DFT results

| Compound | Space group | Theory | MAE per unit volume [MJ/m³] | Magnetocrystalline anisotropy (MCA) [meV per magnetic atom] |
|---|---|---|---|---|
| V4Rh4Pd5 | I4/m | r2SCAN+SOC | 0.029 | 0.0083 |